First-principles data

HSE run on C [Fd-3m], Rh on C's site, charge 0, spin 1/2, about C3v symmetry, nucleus: C with 3 C at 1.48 to 1.52 Å and 1 Rh at 1.83 Å, 3.09 Å from the atom with the most spin, mean of 3 alike finished: principal ¹³C hyperfine value (smallest in size) = -2.54 MHz, principal ¹³C hyperfine value (middle in size) = -3.36 MHz, principal ¹³C hyperfine value (largest in size) = 5.67 MHz, core-polarization part of the isotropic ¹³C hyperfine coupling = -2.26 MHz
HSE run on 4H-silicon carbide, Rh atom occupying a Si lattice site (Rh_Si), 4H polytype, charge -1, spin 1, on the hexagonal site of Si, about Cs symmetry, nucleus: C with 3 Si at 1.83 to 1.84 Å and 1 Rh at 2.06 Å, 2.06 Å from the atom with the most spin (remark: the ground state is unsure) finished: principal ¹³C hyperfine value (smallest in size) = 3.34 MHz, principal ¹³C hyperfine value (middle in size) = 6.55 MHz, principal ¹³C hyperfine value (largest in size) = 26.5 MHz, core-polarization part of the isotropic ¹³C hyperfine coupling = -8.75 MHz